Q: What does r²SCAN+D4 give for AsS2SbSe (No. 4)?
A: The theoretical density is 4.34 g/cm^3 and the E_hull (compound itself excluded from the hull) is 8 meV atom⁻¹.

Task: estimate the r²SCAN result for GeMo6N2Ni3 (No. 5).
Answer: theoretical density 9.54 g/cm^3, E_hull (compound itself excluded from the hull) 48 meV atom⁻¹, cohesive energy 5.34 eV/atom and density of states at the Fermi energy 0.52 per eV per atom

Q: What does r²SCAN+rVV10 give for F18HgLi4Sn3 (No. 148)?
A: The theoretical density is 5.08 g/cm^3, the E_hull (compound itself excluded from the hull) is 2 meV atom⁻¹ and the cohesive energy is 4.11 eV/atom.

Q: What does r²SCAN give for AsS23Ta8W4 (No. 8)?
A: The theoretical density is 6.94 g/cm^3, the E_hull (compound itself excluded from the hull) is 39 meV atom⁻¹, the cohesive energy is 5.67 eV/atom and the density of states at the Fermi energy is 0.29 per eV per atom.

Task: estimate the r²SCAN result for Pd2Ta (No. 71).
Answer: theoretical density 14.03 g/cm^3, E_hull (compound itself excluded from the hull) -11 meV atom⁻¹, cohesive energy 5.84 eV/atom and density of states at the Fermi energy 0.57 per eV per atom

Q: What does r²SCAN give for Bi16O25 (P1)?
A: The theoretical density is 8.91 g/cm^3, the E_hull (compound itself excluded from the hull) is 23 meV atom⁻¹ and the cohesive energy is 3.86 eV/atom.

Q: What does r²SCAN+rVV10 give for CsSb3Th2 (No. 164)?
A: The theoretical density is 6.89 g/cm^3, the E_hull (compound itself excluded from the hull) is 49 meV atom⁻¹ and the cohesive energy is 4.59 eV/atom.

Q: What does r²SCAN give for Sc4Sb2N3 (P-3m1)?
A: The theoretical density is 5.17 g/cm^3, the cohesive energy is 5.55 eV/atom and the density of states at the Fermi energy is 0.171 per eV per atom.

Q: What does r²SCAN give for La2O6U (No. 19)?
A: The theoretical density is 6.91 g/cm^3, the E_hull (compound itself excluded from the hull) is 34 meV atom⁻¹ and the cohesive energy is 7.02 eV/atom.

Q: What does r²SCAN+D4 give for S14Sb8W7 (No. 143)?
A: The theoretical density is 6.25 g/cm^3 and the E_hull (compound itself excluded from the hull) is 40 meV atom⁻¹.

Q: What does r²SCAN give for Al2NbTi3 (No. 164)?
A: The theoretical density is 4.85 g/cm^3, the E_hull (compound itself excluded from the hull) is 1 meV atom⁻¹, the cohesive energy is 4.97 eV/atom and the density of states at the Fermi energy is 0.98 per eV per atom.

Task: estimate the r²SCAN result for Ca2GeO5Zn (No. 62).
Answer: theoretical density 4.61 g/cm^3, E_hull (compound itself excluded from the hull) 128 meV atom⁻¹ and cohesive energy 5.05 eV/atom

Q: What does r²SCAN+D4 give for Bi5Cu6Au(P2Se6)6 (C2)?
A: The theoretical density is 5.37 g/cm^3 and the E_hull (compound itself excluded from the hull) is 19 meV atom⁻¹.

Task: estimate the r²SCAN result for IrPTb (No. 109).
Answer: theoretical density 11.30 g/cm^3, E_hull (compound itself excluded from the hull) -15 meV atom⁻¹ and density of states at the Fermi energy 0.46 per eV per atom

Q: What does r²SCAN give for Na3CaMg5Al3P8 (P1)?
A: The theoretical density is 2.23 g/cm^3, the E_hull (compound itself excluded from the hull) is 10 meV atom⁻¹ and the cohesive energy is 3.46 eV/atom.

Q: What does r²SCAN give for F6PdSr (No. 148)?
A: The theoretical density is 5.05 g/cm^3 and the cohesive energy is 3.95 eV/atom.

Q: What does PBEsol give for C4Hf3N2TaZr2 (No. 51)?
A: The theoretical density is 11.39 g/cm^3, the E_hull (compound itself excluded from the hull) is 12 meV atom⁻¹ and the density of states at the Fermi energy is 0.25 per eV per atom.

Q: What does r²SCAN give for Mo3O8V (No. 1) (ISPIN = 1)?
A: The theoretical density is 6.08 g/cm^3, the cohesive energy is 5.90 eV/atom and the density of states at the Fermi energy is 0.389 per eV per atom.

Q: What does r²SCAN+rVV10 give for Ba4CsLi3Sb3 (No. 187)?
A: The theoretical density is 3.93 g/cm^3, the E_hull (compound itself excluded from the hull) is 39 meV atom⁻¹, the cohesive energy is 2.98 eV/atom and the density of states at the Fermi energy is 0.33 per eV per atom.

Task: estimate the r²SCAN result for V2O (P21/c).
Answer: theoretical density 6.16 g/cm^3, E_hull (compound itself excluded from the hull) 133 meV atom⁻¹, cohesive energy 5.46 eV/atom and density of states at the Fermi energy 0.53 per eV per atom

Q: What does r²SCAN give for GdY2Sc3O6(O2)3 (P1)?
A: The theoretical density is 5.18 g/cm^3, the E_hull (compound itself excluded from the hull) is 62 meV atom⁻¹ and the cohesive energy is 6.38 eV/atom.

Q: What does r²SCAN+U+rVV10 give for CuO5Si2 (No. 2)?
A: The theoretical density is 2.94 g/cm^3 and the E_hull (compound itself excluded from the hull) is 64 meV atom⁻¹.

Q: What does r²SCAN+U give for As16AuCo7O48 (No. 1)?
A: The theoretical density is 5.84 g/cm^3 and the E_hull (compound itself excluded from the hull) is 60 meV atom⁻¹.

Task: estimate the r²SCAN+rVV10 result for CO2 (carbon dioxide) (No. 166).
Answer: theoretical density 1.80 g/cm^3, E_hull (compound itself excluded from the hull) 14 meV atom⁻¹ and cohesive energy 5.84 eV/atom
When CO2 (cubic, Pa-3) is measured, the density is 1.56 g/cm³ (194 K).